First-principles data

Compound	Case	Functional	Remark	CTL (+2/+1) relative to the m-ZrO2 VBM [eV]
V_O near the m-ZrO2(001)/a-SiO2 interface	4.6 Å from interface 2 in a-SiO2, coordinated by 2 Si	HISS	one site in one model; a metastable level in HSE06; not converged with the cell's size; the same calculation in HSE06 missed its lab check	3.70